CoGa₂Ni [#225]; r²SCAN+rVV10, from the optical spectrum; intraband plasma frequency: 6.49 eV
LaN₂Zr [#166]; r²SCAN, from the optical spectrum; intraband plasma frequency: 5.41 eV
AlS₄Zr₂ [#227]; r²SCAN, from the optical spectrum; intraband plasma frequency: 3.13 eV
Cl₃Cu₅S₂ [#5], wavelength: 555, thickness: 200; PBEsol, from the optical spectrum; intraband plasma frequency: 2.27 eV
BiF₄Sr₃ [#123]; r²SCAN, from the optical spectrum; intraband plasma frequency: 3.66 eV
Li4MgZr15N20 [I4/m]; r²SCAN, from the optical spectrum; intraband plasma frequency: 4.75 eV
Al₅P₄Si [#160]; r²SCAN, from the optical spectrum; intraband plasma frequency: 2.71 eV
Sr5Zr2Ti2NbN10 [P4], wavelength: 1550, thickness: 10; r²SCAN+rVV10, from the optical spectrum; intraband plasma frequency: 1.62 eV